Calculated properties

diamond cubic Si [Fd-3m], Tc_Si, charge 0, spin 1/2, about D2d symmetry, nucleus: Si with 4 Si at 2.36 Å, 5.93 Å from the atom with the most spin, mean of 4 alike | PBEsol on HSE06 geometries (remark: another electronic state than HSE06's; not a gapped ground state in this method) | spin density integrated over the atom's Voronoi cell: 0.004 electrons